When a T-phase (P42/nmc) ZrO2 (001) film with 3 layers of metal ions and vacuum on both sides (indexed with a = 3.6 Å, b = 3.6 Å, c = 5.2 Å, no adsorbates) is calculated with r²SCAN+rVV10 (remark: not checked against measurements), the surface stress along the cell's 5.08 Å edge (positive if tensile) is 1.73 N/m, the surface stress perpendicular to the cell's 5.08 Å edge (positive if tensile) is 1.73 N/m and the magnitude of the shear surface stress along the cell's 5.08 Å edge is 0.03 N/m.